{"formula": "NbWSe3S", "case": "2D sheet, +3.2% equibiaxial in-plane strain", "xc": "CHGNet 0.3.0 (machine-learned potential)", "energy relative to the unstrained cell [meV/atom]": 20.92, "mean in-plane stress, positive in tension [N/m]": 2.977}
{"formula": "cubic ordered Mg0.25Hg0.25Zn0.5", "sg": "Fm-3m", "xc": "PET-OMat-S (machine-learned potential)", "lowest optical phonon at the zone centre (negative if imaginary) [cm⁻¹]": 83.26}